Calculated properties

rVV10 predicts that Se2SnTe2Zr (space group C2/m) has a calculated bandgap energy of 0.00 eV.
HSE12 predicts that AsPdYb (space group P-62m) (at a pressure of 6 GPa) (remark: 4f levels left out) has a calculated bandgap energy of 0.00 eV.
PBEsol gives K2MnO8SrV2 (space group P-3m1) a calculated bandgap energy of 1.35 eV.
LDA predicts that AgInBi (space group R3m) has a calculated bandgap energy of 0.00 eV.